Calculated properties

niobium-doped WS2 with a dopant concentration of 10^20.5 cm⁻³, grown at 1100 °C and anion share 0.8
functional: r²SCAN
common logarithm of the number of holes per cubic centimeter: 20.50
log10 dopant solubility [cm^-3]: 20.87
supersaturation in energy terms: -0.277 eV